crystal & space group & system & theory & remark & ionization energy [eV] \\
\hline
TlCdSb & #62 & (010) face, t$_{film}$ = 7.4 Å & rMS-RPBEl & - & 4.0 \\
SnPtO$_{4}$ & - & Ge replacing Sn (GeSn) in a sheet, x_Ge = 25% & GGA-PBEsol & - & 7.4 \\
Mo$_{3}$S$_{5}$Te & - & neutral Mo vacancy (VMo) (next to 5 S and 1 Te) in a sheet, 27-atom supercell & MS0 & doubtful & 5.1 \\
CuBi$_{3}$O$_{6}$ & #10 & (110) face, t$_{film}$ = 6.3 Å & vdW-DF3-opt2 & - & 5.4 \\
β2-ThNa2F6(10-10) surface & - & 5.2 Å thick & OFR2 & - & 7.4 \\
Tl$_{2}$CdGeS$_{4}$ & #121 & (100) face, t$_{film}$ = 3.8 Å & HSE06 & - & 6.2 \\
CaHgBr2 & R-3m & (11-20) surface, 10.4 Å film & r2SCAN+SOC & - & 5.7 \\
TiSn$_{3}$S$_{7}$Se & #6 & ultrathin sheet, 2-layer-thick film & r2SCAN+D3(BJ) & doubtful & 6.4 \\